r2SCAN meta-GGA gives Sr<sub>2</sub>Au<sub>3</sub>GaSn<sub>4</sub> (P-4m2, no. 115) an imaginary part of the interband dielectric function at 0.5 eV of 69, an imaginary part of the interband dielectric function at 0.75 eV of 31, an imaginary part of the interband dielectric function at 1 eV of 20, an imaginary part of the interband dielectric function at 1.25 eV of 18, an imaginary part of the interband dielectric function at 1.5 eV of 19 and an imaginary part of the interband dielectric function at 2 eV of 17.

r2SCAN meta-GGA gives LaPt<sub>2</sub>SbAs (P4/nmm, no. 129) an imaginary part of the interband dielectric function at 3 eV of 11 and an imaginary part of the interband dielectric function at 5 eV of 8.1.

r2SCAN meta-GGA predicts that Mg<sub>5</sub>CuAg<sub>2</sub> (Pbam, no. 55) has an imaginary part of the interband dielectric function at 0.5 eV of 76, an imaginary part of the interband dielectric function at 0.75 eV of 48, an imaginary part of the interband dielectric function at 1 eV of 46, an imaginary part of the interband dielectric function at 1.25 eV of 37, an imaginary part of the interband dielectric function at 1.5 eV of 31 and an imaginary part of the interband dielectric function at 2 eV of 13.

r2SCAN meta-GGA predicts that LaRhAs (P6<sub>3</sub>/mmc, no. 194) has an imaginary part of the interband dielectric function at 0.5 eV of 30, an imaginary part of the interband dielectric function at 0.75 eV of 32, an imaginary part of the interband dielectric function at 1 eV of 29, an imaginary part of the interband dielectric function at 1.25 eV of 17, an imaginary part of the interband dielectric function at 1.5 eV of 12 and an imaginary part of the interband dielectric function at 2 eV of 11.

r2SCAN meta-GGA gives IrAl<sub>3</sub> (P6<sub>3</sub>/mmc, no. 194) an imaginary part of the interband dielectric function at 0.5 eV of 4.6, an imaginary part of the interband dielectric function at 0.75 eV of 7.2, an imaginary part of the interband dielectric function at 1 eV of 8.9, an imaginary part of the interband dielectric function at 1.25 eV of 7.3, an imaginary part of the interband dielectric function at 1.5 eV of 6.5 and an imaginary part of the interband dielectric function at 2 eV of 9.1.

r2SCAN meta-GGA gives SrPt<sub>2</sub>ZnAl (I-4m2, no. 119) an imaginary part of the interband dielectric function at 3 eV of 10 and an imaginary part of the interband dielectric function at 5 eV of 4.5.

r2SCAN meta-GGA gives ZrGa<sub>6</sub>Al (Cmmm, no. 65) an imaginary part of the interband dielectric function at 3 eV of 22 and an imaginary part of the interband dielectric function at 5 eV of 6.7.

r2SCAN meta-GGA gives Ba2PdAu3Sn4 (P-4m2) an imaginary part of the interband dielectric function at 3 eV of 9.4 and an imaginary part of the interband dielectric function at 5 eV of 6.0.

r2SCAN meta-GGA predicts that YRh<sub>4</sub>ZnIn<sub>2</sub> (P4/mmm, no. 123) has an imaginary part of the interband dielectric function at 0.5 eV of 25, an imaginary part of the interband dielectric function at 0.75 eV of 26, an imaginary part of the interband dielectric function at 1 eV of 25, an imaginary part of the interband dielectric function at 1.25 eV of 25, an imaginary part of the interband dielectric function at 1.5 eV of 25 and an imaginary part of the interband dielectric function at 2 eV of 21.

r2SCAN+rVV10 gives Au<sub>3</sub>SnBi<sub>2</sub> (Cmcm, no. 63) an imaginary part of the interband dielectric function at 3 eV of 13 and an imaginary part of the interband dielectric function at 5 eV of 5.3.

r2SCAN meta-GGA predicts that LiSmCu<sub>2</sub>P<sub>2</sub> (P-3m1, no. 164) has an imaginary part of the interband dielectric function at 0.5 eV of 3.3, an imaginary part of the interband dielectric function at 0.75 eV of 10, an imaginary part of the interband dielectric function at 1 eV of 14, an imaginary part of the interband dielectric function at 1.25 eV of 17, an imaginary part of the interband dielectric function at 1.5 eV of 16 and an imaginary part of the interband dielectric function at 2 eV of 14.

r2SCAN meta-GGA predicts that La<sub>3</sub>Au<sub>3</sub>Zn<sub>8</sub> (Immm, no. 71) has an imaginary part of the interband dielectric function at 3 eV of 9.4 and an imaginary part of the interband dielectric function at 5 eV of 7.0.

r2SCAN meta-GGA predicts that Mg2AuGa (P21/m) has an imaginary part of the interband dielectric function at 0.5 eV of 97, an imaginary part of the interband dielectric function at 0.75 eV of 41, an imaginary part of the interband dielectric function at 1 eV of 27, an imaginary part of the interband dielectric function at 1.25 eV of 20, an imaginary part of the interband dielectric function at 1.5 eV of 19 and an imaginary part of the interband dielectric function at 2 eV of 18.

r2SCAN meta-GGA predicts that FeCuAl2 (P4/mmm) has an imaginary part of the interband dielectric function at 0.5 eV of 33, an imaginary part of the interband dielectric function at 0.75 eV of 23, an imaginary part of the interband dielectric function at 1 eV of 21, an imaginary part of the interband dielectric function at 1.25 eV of 21, an imaginary part of the interband dielectric function at 1.5 eV of 21 and an imaginary part of the interband dielectric function at 2 eV of 16.

r2SCAN meta-GGA predicts that CaAg<sub>2</sub>Au<sub>2</sub> (I4/mmm, no. 139) has an imaginary part of the interband dielectric function at 3 eV of 4.8 and an imaginary part of the interband dielectric function at 5 eV of 4.9.

r2SCAN meta-GGA gives SmPtGa (Pnma) an imaginary part of the interband dielectric function at 3 eV of 9.9 and an imaginary part of the interband dielectric function at 5 eV of 7.8.